Relaxed structures from a DFT study of F on O's site in amorphous Ga-Zn oxide (Ga:Zn = 1:1)

They can include metastable forms and reference structures, such as a clean host or a free molecule. Learned potentials proposed many of the starting structures, and made any amorphous part.

A periodic cell (FGa36O89Zn36, charge +1), relaxed in r2SCAN:
162
Lattice="12.6413 0 0 0 12.6413 0 0 0 12.6413" pbc="T T T"
Zn 2.744 6.293 0.032
O 11.276 1.404 0.063
F 5.553 9.909 0.123
O 7.947 11.988 0.168
Ga 10.444 2.958 0.332
O 3.907 2.62 0.543
Zn 8.94 7.826 0.522
O 11.449 4.497 0.661
O 8.87 5.624 0.97
Ga 4.042 11.031 0.958
O 6.359 4.414 1.143
Ga 11.575 9.286 1.058
Zn 12.263 0.251 1.183
Zn 7.676 1.007 1.2
O 2.575 7.676 1.224
O 11.085 11.16 1.303
Zn 2.585 1.244 1.404
O 10.791 7.605 1.504
O 9.063 2.733 1.6
O 1.337 12.334 1.632
Ga 5.294 3.003 1.698
Zn 6.371 8.04 1.731
Zn 7.302 10.875 1.666
O 8.02 9.055 1.817
Ga 10.868 5.832 1.939
Ga 8.022 4.366 2.064
O 5.482 11.569 2.077
O 0.373 9.316 2.312
O 6.609 1.951 2.536
O 1.476 2.603 2.498
O 3.223 10.392 2.592
Ga 1.405 10.823 2.642
O 12.627 5.788 2.736
Zn 3.463 8.355 2.796
O 8.477 12.144 2.768
Ga 10.278 11.729 2.912
O 11.33 0.618 3.079
O 3.638 0.973 3.105
Zn 10.147 2.158 3.115
Ga 0.649 4.13 3.134
O 9.841 4.886 3.216
O 5.314 7.892 3.217
O 4.447 3.554 3.337
Zn 0.668 7.572 3.251
Zn 8.996 8.977 3.536
Ga 4.637 12.189 3.599
O 7.194 4.833 3.663
Ga 2.856 2.568 3.83
O 10.455 10.227 3.88
O 11.821 3.182 4.014
O 2.423 7.46 4.228
Ga 7.049 1.74 4.271
O 2.047 4.302 4.381
O 9.643 7.429 4.417
O 0.878 11.304 4.405
Zn 7.664 11.464 4.443
Zn 12.589 1.359 4.497
O 8.885 1.796 4.546
Ga 5.638 4.325 4.539
O 7.353 9.628 4.475
Zn 8.43 5.933 4.617
O 6.175 0.109 4.746
Ga 10.716 4.441 4.785
Ga 6.159 8.317 4.818
Ga 2.928 5.825 4.913
Zn 12.033 10.132 4.93
O 12.596 8.264 5.104
O 1.901 1.498 5.199
O 3.828 11.661 5.279
O 4.681 5.586 5.447
O 6.357 2.898 5.516
Ga 2.048 12.245 5.462
O 11.649 5.76 5.624
Ga 10.959 7.545 5.647
O 7.177 6.976 5.716
O 9.008 11.789 5.765
Ga 9.67 0.853 5.938
O 9.289 4.388 6.037
O 11.484 0.885 6.052
O 5.038 8.456 6.246
Zn 1.589 8.129 6.267
Zn 5.267 0.027 6.443
O 2.125 6.143 6.59
Zn 4.12 10.031 6.583
O 10.883 9.543 6.695
Zn 7.767 3.131 6.881
Zn 5.421 6.673 7.036
Ga 9.283 10.501 7.013
Zn 0.287 5.768 7.072
O 2.309 9.722 7.064
Zn 2.523 1.868 7.244
O 9.937 6.993 7.24
Ga 8.163 7.513 7.223
O 1.446 12.429 7.196
O 8.802 1.573 7.375
O 3.542 3.518 7.397
Ga 10.184 5.162 7.512
O 7.971 9.294 7.535
Zn 12.342 1.04 7.728
O 4.346 0.976 7.816
Ga 2.995 5.128 7.93
O 5.32 11.085 7.852
O 11.815 4.416 7.956
O 0.264 7.574 8
Ga 11.777 9.005 8.266
Ga 1.684 10.95 8.281
O 1.051 2.147 8.445
O 6.617 3.55 8.399
O 7.056 6.589 8.355
O 9.317 11.503 8.534
O 4.254 6.271 8.557
Zn 4.872 2.803 8.653
Zn 6.445 9.707 8.7
Ga 9.258 0.649 8.919
O 9.219 4.576 8.954
O 0.143 10.371 9.012
Ga 0.469 3.687 9.127
Ga 4.486 12.243 9.08
O 10.954 1.433 9.229
Ga 7.394 5 9.15
O 1.631 5.104 9.179
O 10.622 8.797 9.646
O 2.852 11.56 9.617
Zn 0.979 6.94 9.747
Zn 10.417 3.276 9.784
O 5.335 8.511 10.008
Zn 9.415 10.265 10.079
Ga 4.102 7.13 10.172
O 8.126 1.054 10.252
O 4.161 2.58 10.467
O 7.442 10.146 10.483
O 5.375 12.612 10.592
O 12.179 3.554 10.697
O 2.438 7.647 10.771
Zn 11.669 0.72 10.918
Zn 12.276 10.665 10.902
O 10.594 11.662 10.916
O 7.236 4.771 10.991
Zn 7.192 12.166 11.033
Zn 7.546 2.662 11.139
O 12.241 6.511 11.082
Ga 10.981 7.907 11.239
O 9.398 6.91 11.322
Ga 6.437 8.887 11.401
Ga 2.366 11.831 11.438
O 0.641 12.317 11.362
O 9.427 3.486 11.523
O 4.295 5.771 11.514
Zn 3.296 3.842 11.588
Ga 4.78 1.393 11.778
Ga 8.895 5.272 11.77
Ga 12.633 4.898 11.894
O 12.563 9.095 12.053
O 1.751 4.715 12.316
Zn 6.003 5.603 12.335
O 10.029 9.274 12.322
O 2.869 10.318 12.348
Zn 1.815 8.729 12.395
O 6.44 1.846 12.479
O 3.59 0.09 12.599
O 6.713 7.488 12.558
Zn 9.7 11.274 12.556

A periodic cell (FGa36O89Zn36, charge +1), relaxed in HSE06:
162
Lattice="12.6413 0 0 0 12.6413 0 0 0 12.6413" pbc="T T T"
Zn 2.741 6.297 0.006
O 11.296 1.427 0.075
F 5.553 9.905 0.124
O 7.947 11.984 0.179
Ga 10.441 2.967 0.33
Zn 8.955 7.824 0.526
O 3.921 2.613 0.551
O 11.445 4.504 0.65
O 8.867 5.618 0.965
Ga 4.03 11.036 0.959
O 6.356 4.408 1.137
Ga 11.578 9.288 1.057
Zn 12.242 0.262 1.225
Zn 7.66 1.009 1.196
O 2.549 7.664 1.217
O 11.073 11.159 1.322
Zn 2.584 1.239 1.405
O 10.806 7.598 1.497
O 9.07 2.744 1.603
O 1.327 12.332 1.619
Ga 5.29 3.013 1.711
Zn 6.387 8.04 1.73
Zn 7.298 10.875 1.679
O 8.028 9.053 1.817
Ga 10.876 5.83 1.936
Ga 8.017 4.368 2.054
O 5.465 11.563 2.084
O 0.354 9.328 2.33
O 6.603 1.954 2.538
O 1.481 2.612 2.495
O 3.207 10.375 2.567
Ga 1.406 10.826 2.632
O 12.623 5.775 2.743
Zn 3.458 8.338 2.779
O 8.466 12.137 2.782
Ga 10.262 11.732 2.921
O 11.312 0.62 3.092
O 3.634 0.975 3.109
Zn 10.137 2.17 3.132
Ga 0.652 4.127 3.141
O 9.852 4.897 3.215
Zn 0.671 7.566 3.246
O 5.312 7.885 3.203
O 4.45 3.55 3.347
O 7.193 4.841 3.649
Zn 8.988 8.982 3.552
Ga 4.65 12.211 3.603
Ga 2.852 2.568 3.826
O 10.437 10.246 3.904
O 11.821 3.192 4.023
O 2.422 7.446 4.216
Ga 7.05 1.745 4.27
O 2.054 4.299 4.374
O 9.643 7.435 4.43
O 7.322 9.635 4.447
O 0.892 11.312 4.394
Zn 12.574 1.37 4.521
Ga 5.646 4.332 4.533
Zn 7.663 11.466 4.467
O 8.879 1.778 4.554
Zn 8.434 5.928 4.62
O 6.173 0.122 4.75
Ga 10.73 4.467 4.779
Ga 6.149 8.313 4.803
Ga 2.927 5.822 4.91
Zn 12.051 10.118 4.883
O 12.593 8.262 5.108
O 1.903 1.497 5.196
O 3.829 11.665 5.269
O 4.677 5.58 5.44
O 6.375 2.913 5.505
Ga 2.052 12.248 5.458
O 11.642 5.775 5.645
O 7.177 6.987 5.701
Ga 10.951 7.561 5.663
O 8.997 11.784 5.793
Ga 9.664 0.844 5.947
O 9.297 4.392 6.021
O 11.473 0.883 6.064
O 5.035 8.456 6.229
Zn 1.585 8.125 6.27
Zn 5.261 0.013 6.449
O 2.121 6.139 6.58
Zn 4.119 10.025 6.586
O 10.875 9.517 6.703
Zn 7.766 3.115 6.894
Zn 5.411 6.681 7.027
Ga 9.292 10.489 7.023
Zn 0.281 5.776 7.092
O 2.312 9.72 7.064
Zn 2.524 1.877 7.242
O 9.919 6.987 7.241
Ga 8.152 7.512 7.213
O 1.447 12.42 7.188
O 8.807 1.561 7.385
O 3.542 3.525 7.414
Ga 10.178 5.162 7.498
O 7.969 9.29 7.533
Zn 12.337 1.026 7.74
O 4.344 0.974 7.818
Ga 2.991 5.136 7.923
O 5.317 11.086 7.854
O 11.8 4.412 7.956
O 0.266 7.58 8.007
O 7.049 6.573 8.332
Ga 11.78 9.005 8.27
Ga 1.686 10.949 8.275
O 1.043 2.158 8.426
O 6.621 3.543 8.413
O 9.341 11.492 8.537
O 4.239 6.283 8.552
Zn 4.869 2.801 8.663
Zn 6.454 9.718 8.709
Ga 9.268 0.635 8.925
O 9.213 4.567 8.934
O 0.146 10.371 8.998
Ga 0.462 3.689 9.115
Ga 7.399 5 9.144
O 1.611 5.111 9.147
Ga 4.484 12.245 9.079
O 10.954 1.425 9.24
O 2.857 11.555 9.607
O 10.642 8.798 9.66
Zn 10.422 3.28 9.776
Zn 0.985 6.939 9.755
O 5.343 8.502 10.012
Zn 9.423 10.258 10.086
O 8.127 1.043 10.242
Ga 4.109 7.128 10.171
O 4.161 2.575 10.478
O 7.443 10.143 10.49
O 5.369 12.609 10.59
O 12.181 3.567 10.685
O 2.45 7.638 10.777
Zn 11.672 0.716 10.939
Zn 12.275 10.666 10.89
O 10.59 11.662 10.929
O 7.251 4.781 10.982
Zn 7.187 12.175 11.046
Zn 7.555 2.658 11.124
O 12.257 6.52 11.098
Ga 10.994 7.907 11.249
O 9.421 6.903 11.331
O 0.655 12.312 11.322
Ga 6.435 8.888 11.403
Ga 2.373 11.832 11.426
O 9.431 3.49 11.52
O 4.304 5.771 11.511
Zn 3.308 3.836 11.61
Ga 4.783 1.39 11.779
Ga 8.901 5.273 11.77
Ga 12.635 4.897 11.89
O 12.567 9.105 12.06
O 1.749 4.712 12.305
Zn 6.016 5.606 12.326
O 10.041 9.271 12.328
O 2.881 10.326 12.334
Zn 1.823 8.74 12.393
O 6.448 1.835 12.458
O 3.587 0.091 12.594
O 6.719 7.492 12.552
Zn 9.702 11.268 12.567

A periodic cell (FGa36O89Zn36, charge -1), relaxed in r2SCAN:
162
Lattice="12.6413 0 0 0 12.6413 0 0 0 12.6413" pbc="T T T"
O 11.289 1.419 0.04
Zn 2.676 6.44 0.107
O 7.932 12.045 0.145
Ga 10.457 2.967 0.326
Ga 4.685 10.466 0.364
O 3.953 2.808 0.535
Zn 8.841 7.854 0.475
O 11.446 4.516 0.642
O 8.897 5.646 0.989
F 4.5 8.64 1.025
Zn 7.651 1.055 1.149
Ga 11.526 9.327 1.1
Zn 12.195 0.251 1.213
O 6.396 4.514 1.153
Zn 2.594 1.264 1.265
O 10.994 11.194 1.309
O 2.135 7.669 1.415
O 10.825 7.612 1.524
O 1.304 12.349 1.493
O 9.075 2.754 1.584
Zn 7.331 10.89 1.639
Ga 5.33 3.089 1.677
Zn 6.347 8.034 1.789
Ga 10.868 5.837 1.942
O 8.003 9.073 1.875
O 5.416 11.313 1.909
Ga 8.04 4.388 2.093
O 0.277 9.47 2.444
O 6.647 2.024 2.491
O 1.489 2.563 2.474
Ga 1.454 10.933 2.591
O 12.611 5.724 2.772
O 8.389 12.141 2.789
Zn 3.502 8.382 2.87
Ga 10.181 11.743 2.926
O 3.609 0.862 2.984
Zn 0.82 7.507 3.005
O 3.148 10.366 2.965
O 11.249 0.629 3.059
Zn 10.122 2.216 3.146
Ga 0.675 4.079 3.15
O 9.864 4.85 3.216
O 5.354 7.774 3.349
O 4.475 3.494 3.364
Ga 4.32 11.854 3.355
Zn 8.975 8.937 3.566
O 7.211 4.819 3.708
Ga 2.891 2.47 3.773
O 10.401 10.23 3.874
O 11.848 3.151 4.044
Ga 7.002 1.654 4.227
O 2.451 7.401 4.256
O 0.784 11.55 4.315
O 2.087 4.253 4.372
O 9.652 7.39 4.431
Zn 12.573 1.236 4.471
O 8.846 1.777 4.535
Zn 12.182 10.005 4.46
Zn 7.551 11.41 4.46
Ga 5.652 4.286 4.574
O 7.395 9.562 4.614
O 6.119 0.06 4.66
Zn 8.442 5.904 4.693
Ga 10.776 4.463 4.78
Ga 6.181 8.25 4.909
Ga 2.952 5.764 4.954
O 12.613 8.241 5.058
O 1.963 1.492 5.207
O 3.787 11.652 5.29
O 6.352 2.826 5.505
O 4.71 5.554 5.497
Ga 2.026 12.229 5.491
O 11.63 5.788 5.684
Ga 10.953 7.612 5.676
O 8.981 11.77 5.712
O 7.202 6.925 5.82
Ga 9.653 0.826 5.913
O 9.323 4.364 6.021
O 11.465 0.914 6.05
Zn 1.631 8.13 6.132
Zn 5.186 0.085 6.322
O 5.07 8.446 6.349
O 2.138 6.144 6.616
Zn 4.129 10.039 6.576
O 10.812 9.404 6.697
Zn 7.797 3.115 6.826
Ga 9.285 10.473 6.944
O 2.298 9.71 7.008
Zn 0.294 5.808 7.104
Zn 5.432 6.653 7.121
Zn 2.535 1.967 7.16
O 1.37 12.393 7.2
O 9.925 6.966 7.288
Ga 8.172 7.519 7.318
O 8.811 1.56 7.359
O 3.547 3.605 7.379
Ga 10.21 5.148 7.499
O 7.984 9.305 7.6
Zn 12.371 1.021 7.716
O 4.314 1.022 7.756
O 5.314 11.117 7.819
O 11.84 4.416 7.971
Ga 2.998 5.184 8.001
O 0.26 7.554 8.056
O 6.649 3.605 8.321
Ga 11.743 8.963 8.259
Ga 1.671 10.909 8.263
O 1.081 2.18 8.397
O 7.05 6.616 8.45
O 9.455 11.52 8.434
Zn 4.903 2.858 8.574
O 4.241 6.326 8.658
Zn 6.411 9.723 8.713
Ga 9.299 0.643 8.894
O 9.241 4.557 8.945
O 0.134 10.316 8.979
Ga 4.462 12.273 9.019
Ga 0.499 3.697 9.134
O 10.987 1.445 9.217
Ga 7.428 5.003 9.166
O 1.639 5.135 9.245
O 2.863 11.513 9.578
O 10.64 8.838 9.703
Zn 10.449 3.279 9.784
Zn 1.009 6.999 9.801
Zn 9.363 10.287 9.985
O 5.354 8.597 10.054
O 8.165 1.085 10.22
Ga 4.131 7.239 10.261
O 4.291 2.881 10.412
O 7.441 10.274 10.422
O 5.363 0.114 10.5
O 12.206 3.582 10.703
Zn 12.205 10.625 10.842
Zn 11.655 0.693 10.91
O 2.442 7.74 10.867
O 10.531 11.664 10.883
O 7.245 4.795 11.009
Zn 7.158 12.236 10.992
Zn 7.557 2.685 11.115
O 12.27 6.564 11.126
O 0.584 12.242 11.226
O 9.439 6.884 11.307
Ga 10.979 7.923 11.289
Ga 2.335 11.907 11.403
O 9.439 3.49 11.515
Ga 6.277 9.239 11.546
Zn 3.375 4.026 11.632
Ga 4.736 1.568 11.656
O 4.3 5.952 11.672
Ga 8.915 5.271 11.791
Ga 0.012 4.931 11.901
O 12.554 9.163 12.124
O 3.289 0.56 12.215
O 1.763 4.805 12.348
O 6.419 1.884 12.424
Zn 6.082 5.778 12.36
O 10.011 9.266 12.369
O 2.916 10.464 12.424
O 6.809 7.643 12.535
Zn 1.811 8.873 12.479
Zn 9.656 11.261 12.515

A periodic cell (FGa36O89Zn36, charge -1), relaxed in HSE06:
162
Lattice="12.6413 0 0 0 12.6413 0 0 0 12.6413" pbc="T T T"
O 11.304 1.436 0.049
Zn 2.672 6.443 0.077
O 7.932 12.036 0.158
Ga 10.455 2.973 0.324
Ga 4.69 10.464 0.359
O 3.97 2.8 0.544
Zn 8.85 7.849 0.477
O 11.446 4.516 0.633
O 8.9 5.637 0.983
F 4.504 8.638 1.01
O 6.4 4.505 1.146
Ga 11.53 9.325 1.096
Zn 12.179 0.254 1.236
Zn 7.632 1.048 1.152
Zn 2.587 1.255 1.265
O 10.99 11.188 1.323
O 2.142 7.67 1.396
O 10.844 7.603 1.512
O 1.29 12.343 1.497
O 9.085 2.765 1.589
Ga 5.334 3.092 1.689
Zn 7.324 10.884 1.653
Zn 6.35 8.042 1.784
Ga 10.875 5.833 1.935
O 8.007 9.064 1.875
O 5.403 11.307 1.913
Ga 8.041 4.39 2.084
O 0.274 9.466 2.444
O 6.65 2.028 2.499
O 1.493 2.568 2.474
Ga 1.442 10.932 2.594
O 12.614 5.711 2.765
O 8.388 12.129 2.799
Zn 3.503 8.373 2.859
Ga 10.176 11.74 2.933
O 3.604 0.856 2.982
Zn 0.831 7.495 2.973
O 3.133 10.361 2.957
O 11.24 0.626 3.07
Zn 10.114 2.215 3.157
Ga 0.679 4.075 3.155
O 9.872 4.865 3.216
O 5.35 7.77 3.34
Ga 4.292 11.841 3.342
O 4.48 3.486 3.37
Zn 8.966 8.949 3.582
O 7.209 4.837 3.689
Ga 2.891 2.467 3.766
O 10.4 10.236 3.883
O 11.847 3.162 4.046
Ga 7.003 1.666 4.237
O 2.441 7.391 4.241
O 0.793 11.541 4.316
O 2.095 4.253 4.36
O 9.647 7.401 4.443
Zn 12.561 1.249 4.486
O 8.847 1.767 4.545
Zn 12.182 9.997 4.452
Zn 7.558 11.426 4.486
Ga 5.658 4.301 4.563
O 7.362 9.576 4.583
O 6.141 0.083 4.695
Zn 8.443 5.904 4.694
Ga 10.783 4.481 4.774
Ga 2.946 5.764 4.948
Ga 6.173 8.253 4.896
O 12.604 8.249 5.084
O 1.969 1.492 5.203
O 3.787 11.652 5.277
O 6.373 2.86 5.497
O 4.701 5.553 5.484
Ga 2.029 12.232 5.486
O 11.624 5.794 5.695
Ga 10.946 7.617 5.684
O 8.995 11.763 5.732
O 7.199 6.938 5.806
Ga 9.652 0.821 5.922
O 9.331 4.37 6.011
O 11.458 0.92 6.059
Zn 1.633 8.131 6.122
Zn 5.183 0.071 6.334
O 5.061 8.447 6.327
O 2.132 6.141 6.605
Zn 4.129 10.038 6.587
O 10.8 9.395 6.72
Zn 7.8 3.107 6.839
O 2.302 9.706 7.013
Ga 9.289 10.47 6.964
Zn 0.286 5.821 7.119
Zn 5.422 6.664 7.11
Zn 2.539 1.976 7.162
O 1.37 12.385 7.191
O 9.911 6.962 7.285
Ga 8.163 7.519 7.305
O 8.813 1.55 7.365
O 3.549 3.613 7.395
Ga 10.208 5.15 7.488
O 7.977 9.303 7.59
Zn 12.369 1.014 7.725
O 4.312 1.019 7.763
O 5.307 11.118 7.828
O 11.831 4.416 7.97
Ga 2.993 5.194 7.991
O 0.256 7.555 8.074
O 6.658 3.595 8.34
Ga 11.745 8.961 8.266
Ga 1.669 10.907 8.256
O 1.073 2.191 8.381
O 7.046 6.602 8.426
O 9.448 11.517 8.448
Zn 4.903 2.861 8.583
O 4.225 6.342 8.647
Zn 6.42 9.735 8.727
Ga 9.297 0.638 8.902
O 9.241 4.556 8.93
O 0.135 10.317 8.968
Ga 4.456 12.275 9.024
Ga 0.495 3.7 9.123
O 10.98 1.438 9.227
Ga 7.435 5.004 9.16
O 1.627 5.139 9.219
O 2.858 11.515 9.568
O 10.657 8.84 9.718
Zn 10.454 3.285 9.778
Zn 1.012 6.994 9.812
Zn 9.371 10.282 9.997
O 5.362 8.589 10.059
O 8.154 1.075 10.214
Ga 4.137 7.237 10.257
O 4.302 2.876 10.423
O 7.446 10.269 10.431
O 5.346 0.095 10.514
O 12.21 3.593 10.691
Zn 12.201 10.624 10.833
Zn 11.655 0.689 10.925
O 2.454 7.733 10.874
O 10.527 11.663 10.897
O 7.26 4.8 11
Zn 7.149 12.236 11.008
Zn 7.557 2.681 11.107
O 12.282 6.568 11.145
O 0.588 12.237 11.2
O 9.457 6.875 11.312
Ga 10.987 7.919 11.299
Ga 2.336 11.915 11.389
O 9.442 3.491 11.513
Ga 6.287 9.227 11.547
Ga 4.734 1.563 11.661
Zn 3.391 4.018 11.652
O 4.311 5.947 11.659
Ga 8.921 5.269 11.789
Ga 0.016 4.926 11.899
O 12.558 9.171 12.127
O 3.26 0.588 12.195
O 1.764 4.802 12.337
Zn 6.09 5.773 12.349
O 6.423 1.867 12.412
O 10.021 9.261 12.375
O 2.929 10.48 12.408
O 6.818 7.637 12.532
Zn 1.82 8.89 12.474
Zn 9.658 11.256 12.529
